{"compound": "monoclinic CsLiH4SO5", "space_group": "Cm", "system": "(001) plane strained biaxially by -1.5%", "method": "PET-OMat-S+D3(BJ) (machine-learned potential)", "total energy per atom referenced to zero strain [meV per atom]": 0.892, "direction-averaged in-plane stress σ_ip (positive for tension) [GPa]": -0.779}
{"compound": "CoGe", "space_group": "P63/mmc", "method": "r2SCAN+rVV10", "electronic DOS in a window of about ±0.2 eV centered on the Fermi energy [states/eV per atom]": 0.536, "average Fermi velocity [10⁵ m/s]": 5.198}
{"compound": "hexagonal SiO2", "space_group": "P6322", "system": "(11-20) plane strained biaxially by +0.75%", "method": "PBE", "relative change in the (11-20) interplanar spacing [%]": -0.125}
{"compound": "cubic TiMoCo4", "space_group": "F-43m", "method": "PBE", "E_f [eV/atom]": -0.11}
{"compound": "monoclinic Sc4SSeTe4", "space_group": "C2/m", "method": "r²SCAN", "electronic DOS in a window of about ±0.2 eV centered on the Fermi energy [states/eV per atom]": 0.100}
{"compound": "orthorhombic NaLiSb2Se4", "space_group": "Pmm2", "system": "+2% uniaxial deformation along [001], cell otherwise fixed", "method": "r²SCAN", "average nearest-neighbor distance ⟨d_NN⟩ [angstrom]": 2.760, "shortest Li–neighbor distance in the first coordination shell [angstrom]": 2.654, "distance from lithium to the furthest atom in its first coordination sphere [angstrom]": 2.863}
{"compound": "NbS2", "system": "sheet", "method": "PET-OMAD-S (machine-learned potential)", "average two-dimensional elastic modulus E_2D [N/m]": 71.91}
{"compound": "cubic AlB3P4", "space_group": "P-43m", "system": "+1.5% uniaxial deformation along [111], cell otherwise fixed", "method": "PBE", "total energy per atom referenced to zero strain [meV per atom]": 2.758, "tension-positive uniaxial stress [GPa]": 4.164}
{"compound": "IrPd3Si4", "space_group": "Pm", "system": "-1.5% uniaxial strain along [001]", "method": "PBE", "cell volume per atom [Å³ per atom]": 14.8}
{"compound": "cubic ordered Si0.5Sn0.5", "space_group": "Fm-3m", "method": "PBE", "cell volume per atom [Å³ per atom]": 22.6}
{"compound": "ZrS2", "system": "sheet, -1.5% biaxial strain in its plane", "method": "GFN1-xTB (tight binding)", "calculated minimum direct band gap [eV]": 1.063}
{"compound": "monoclinic Ga2AlPAs2", "space_group": "C2", "system": "(001) plane strained biaxially by +2.25%", "method": "MACE-MPA-0 (machine-learned potential)", "cell volume per atom [Å³ per atom]": 23.0}